Simulation summary

LAK run on TaNiSi [F-43m], at 20 GPa finished: electronic DOS in a window of about ±0.2 eV centered on the Fermi energy = 0.612 states/eV per atom, ⟨vF⟩ = 4.335 10⁵ m/s
DFT (PBEsol) run on CaCP₂ [R3̄m, no. 166] (remark: without LO-TO splitting) finished: maximum zone-center phonon frequency (no LO-TO splitting) = 1283 1/cm
PET-OMat-S (machine-learned potential) run on Na₂Mg₂SbAs [P4/nmm, no. 129], superlattice with 2/2 periodicity finished: elastic stiffness constant C44 = 14.33 GPa, Poisson's ratio (Voigt–Reuss–Hill average) = 0.251, longitudinal wave velocity of the polycrystalline aggregate = 4.053 km/s, transverse acoustic velocity vT in polycrystalline form = 2.336 km/s, Debye temperature ΘD from the average sound velocity = 261.7 K
DFT (PBEsol) run on Sr2Zn2In2GaPb3 [C2] finished: Debye temperature ΘD from the average sound velocity = 142.9 K